formula	space group	system	functional	result
FeSrN	P4/nmm, No. 129	-	DFT (r2SCAN)	DOS near E_F (about ±0.2 eV) 0.252 states/eV per atom; near-E_F spin polarization -17.06 %; maximum local spin moment 2.726 Bohr magnetons
SnWS2Se2	P-3m1, No. 164	-	rVV10+SOC	DOS near E_F (about ±0.2 eV) 0.308 states/eV per atom
InSn3N	Pm-3m, No. 221	-	HISS	DOS near E_F (about ±0.2 eV) 0.390 states/eV per atom
GaTiSi	Cmcm, No. 63	(001) plane strained biaxially by +1.2%	DFT (LDA)	DOS near E_F (about ±0.2 eV) 0.502 states/eV per atom; total energy per atom referenced to zero strain 2.995 meV/atom; average in-plane stress (σ_xx + σ_yy)/2 (tensile > 0) 2.714 GPa